According to one-shot HSE06 on r²SCAN+rVV10 orbitals and geometries, an unsupported 8-cation-layer ZrO2 (001) slab cleaved from the centrosymmetric orthorhombic Pbcn phase (indexed on a 5.0 × 5.6 × 5.2 Å cell, bare) (remark: not checked against measurements; the Pbcn crystal isn't quite a minimum; the film left that phase as it relaxed, and what it became depends on the search) has a surface excess energy per unit area relative to the parent crystal, averaged over both sides of 1.492 J/m^2 and an energy with respect to the bulk monoclinic (P21/c) phase of 437.2 meV per cation. At the LDA on r²SCAN+rVV10 geometries level, a free-standing (001) slab of polar orthorhombic (Pca21) Hf0.5Zr0.5O2 with 2 cation layers (polar axis c, Hf and Zr in alternate planes, with 2 × (O replaced by 2 F) on each face per 26 Å² cell, faces named by its polarization as cut) (remark: not checked against measurements; the film left that phase as it relaxed, and what it became depends on the search) shows a surface excess energy per unit area, averaged over the top and bottom surfaces and referenced to the crystal and free HF and H2O at 0 K of -1.508 J/m^2, an energy measured from bulk monoclinic (P21/c) and reservoirs of free HF and H2O at 0 K of -1200.2 meV per cation and an E_vac(P+ face) − E_vac(P− face) of 0.00 eV. At the one-shot HSE06 on r²SCAN+rVV10 orbitals and geometries level, a slab model of the tetragonal HfO2 (001) surface (P42/nmc, free-standing, 6 cation layers) (indexed on a 3.6 × 3.6 × 5.2 Å cell, with 2 H2O taken up on each face per 25 Å² cell) (remark: not checked against measurements; the film left that phase as it relaxed, and what it became depends on the search) shows a surface excess energy per unit area relative to the parent crystal and gaseous H2O at 0 K, averaged over both sides of -0.387 J/m^2 and an E_rel w.r.t. monoclinic P21/c bulk and H2O(g) at 0 K of 53.2 meV per cation.